DFT results

Ti3TaC3 [Cmcm] was studied in r2SCAN, where its volume equals 11.6 Å³/atom.

orthorhombic AuGa₂SnSr [#44] was studied in r2SCAN, where its volume equals 23.2 Å³/atom.

Within PBEsol, Rh3In2S2 [R-3m] is found to have a volume of 17.4 Å³/atom.

monoclinic O₈PdPt₂Zn₂ [#5] was studied in PBEsol, where its volume equals 11.4 Å³/atom.

Within r2SCAN, tetragonal Fe₄GaGeSn₂ [#107] is found to have a volume of 13.2 Å³/atom.

Within r2SCAN, rhombohedral Ir₃PtRh₃ [#148] is found to have a volume of 14.1 Å³/atom.

Within PBEsol, Cu5AuAg2In6Sn2 [Fmm2] is found to have a volume of 18.5 Å³/atom.

Within r2SCAN, tetragonal CaCo₂Sb₂ [#139] is found to have a volume of 20.0 Å³/atom.

Within SevenNet-l3i5 (machine-learned potential), monoclinic ordered In₀.₅Ga₁.₅AlN₂P [#5] is found to have a volume of 14.7 Å³/atom.

tetragonal InTi₈ [#139] was studied in PBEsol, where its volume equals 17.1 Å³/atom.

monoclinic Ga₂GeLaPd [#5] was studied in r2SCAN, where its volume equals 19.6 Å³/atom.

orthorhombic In₂S₂Se₂Zn [#35] was studied in r2SCAN, where its volume equals 25.6 Å³/atom.